[rVV10] WTe₂ (space group P-6m2), isolated sheet, 1-layer slab: E_vac − E_VBM = 4.82 eV
[SG4] Pb₂SnSSe₂ (space group P-3m1), (11-20) face, 8.5 Å thick film: E_vac − E_VBM = 4.19 eV
[HSE] CdGeN₂, (010) surface slab, ~14 Å thick, indexed on the ordered crystal's axes: E_vac − E_VBM = 6.47 eV
[HSEsol] CaPb4S5 (space group Immm), (001) surface, 10.4 Å film: E_vac − E_VBM = 4.71 eV
[HSE] ScIn4N5, (100) film, about 7 Å thick ({310} on the underlying cubic axes): E_vac − E_VBM = 4.69 eV
[r²SCAN] Ga₂TeSe (space group P6₃mc), isolated sheet, 3 monolayers (remark: doubtful): E_vac − E_VBM = 5.76 eV
[LDA] SbAlTe3 (space group P-1), (100) surface, 8.1 Å film: E_vac − E_VBM = 5.21 eV
[HSE] Mg₂SnSiAs₄ (space group I-4), (100) face, 15.0 Å thick film: E_vac − E_VBM = 5.13 eV
[r²SCAN] CaLaPTe (space group R3m), (11-20) face, 15.1 Å thick film: E_vac − E_VBM = 4.04 eV
[r²SCAN] CsRbCaCl4, (100) film, about 8 Å thick, with Sr for the outermost Ca: E_vac − E_VBM = 6.37 eV
[r²SCAN+rVV10+SOC] HfSnPtS₆ (space group P312), isolated sheet, 4 monolayers: E_vac − E_VBM = 6.74 eV
[GGA-PBEsol] Lu2Si2O7 (space group P21/c), (010) surface, 15.9 Å film: E_vac − E_VBM = 6.79 eV